compound	space group	system	functional	RPBE energy relative to the mixture of competing phases [meV atom⁻¹]
Co7Ge	Im-3m	compare: mixture	RPBE against the same mixture	81